a-InGaZnO4 model prepared by cooling at 270 K/ps, O atom (bonded to 1 In and 2 Ga; 3.86 Å from the defect) at interstitial H (charge -1; as a hydroxyl; nearest metals Ga at 2.5 Å, In at 2.7 Å, Zn at 3.0 Å, In at 3.4 Å and In at 3.5 Å)
functional: HSE06 on r2SCAN geometries
remark: such values missed their lab check; a learned potential made the glass; it may ionize in a larger cell; metals trap two of the electrons, and in HSE06 such forms are almost never as stable as charge +1
quadrupole coupling C_Q of ¹⁷O: 5.23 MHz